First-principles data

formula	space group	case	theory	remark	result
Sn3SiGe4	P3m1	neutral Sn vacancy (site 3 of 3), 32-atom supercell, referenced to the pure elements	DFT (LDA)	doubtful: it includes the strain energy of another functional's geometry	formation energy 2.90 eV
TaNbW2	P2/m	Zr substituting for Ta, 12.5% Zr	WC	-	N(E) within ~0.4 eV of EF 0.694 states/eV per atom
Mg3SSe2	P3m1	(11-20) surface plane, d_slab = 4.1 Å	DFT (LDA)	-	CBM depth below vacuum 3.59 eV
Cd3TeSSe	Cm	-	DFT-r2SCAN	-	effective mass of electrons 0.11 m_e